First-principles data

With r2SCAN, we obtain for Nb on Si's site in diamond cubic Si [Fd-3m] (charge +1) (remark: such values missed their lab check; one k-point can split like atoms by about 0.3 eV; the frozen core may make Si's shifts 10 to 20% too large) an initial-state Si 2p binding-energy shift from the perfect crystal (mean over 3 atoms 2.5 Å from the defect's centre) of 0.08 eV, an initial-state Si 2p binding-energy shift from the perfect crystal (one atom 2.8 Å from the defect's centre) of 0.36 eV, an initial-state Si 2p binding-energy shift from the perfect crystal (mean over 3 atoms 3.1 Å from the defect's centre) of 0.52 eV, an initial-state Si 2p binding-energy shift from the perfect crystal (mean over 3 atoms 3.8 Å from the defect's centre) of 0.38 eV, an initial-state Si 2p binding-energy shift from the perfect crystal (mean over 5 atoms 4.1 Å from the defect's centre) of 0.28 eV and an initial-state Si 2p binding-energy shift from the perfect crystal (mean over 3 atoms 5.4 Å from the defect's centre) of 0.41 eV.